First-principles data

formula, symmetry, functional, spectral reflectance R(λ) at 450 nm [%], spectral reflectance R(λ) at 550 nm [%], spectral reflectance R(λ) at 633 nm [%], spectral reflectance R(λ) at 650 nm [%]
Pd2PtAu9, "P4/mmm, tetragonal", DFT-r2SCAN, 54, 51, 60, 61
La2AgSn, "P4/mmm, tetragonal", DFT-r2SCAN, 44, 47, 53, 54
SrPt2AlGe, "P4/nmm, tetragonal", DFT-r2SCAN, 42, 56, 67, 68
SrLa5Ag6, Cmmm, DFT-r2SCAN, 43, 57, 48, 48
Hf2PdZn16, "R3m, rhombohedral", DFT-r2SCAN, 53, 53, 55, 55
Sr5Zn6, "Cmmm, orthorhombic", DFT-r2SCAN, 54, 65, 69, 70
MgPd2Ag2, "C2/m, monoclinic", DFT-r2SCAN, 51, 53, 58, 60
Y6Ge2Te3S, "C2/m, monoclinic", r2SCAN+rVV10, 31, 33, 37, 37
CaMg2Pd2Ge2, "R-3m, rhombohedral", DFT-r2SCAN, 36, 44, 59, 61
Pd3Sn2Sb, Cmcm, DFT-r2SCAN, 57, 66, 66, 66
FeCo7, Fmmm, DFT-r2SCAN, 53, 64, 65, 65
La6P2TeSe3, "C2/m, monoclinic", r2SCAN+rVV10, 25, 16, 8, 8